Calculated properties

## tetragonal ScOI (space group #129)
r2SCAN+rVV10 results
formation energy from the elements: -2.8 eV per atom

## Ti4AlGe7 (space group I-4m2)
DFT (r2SCAN) results
formation energy from the elements: -0.4 eV per atom